First-principles data

When SrV₃O₇ (Pnma) is calculated with r2SCAN+U, the elastic tensor component C44 is 31.4 GPa, the elastic tensor component C55 is 14.5 GPa and the elastic tensor component C66 is 42.9 GPa.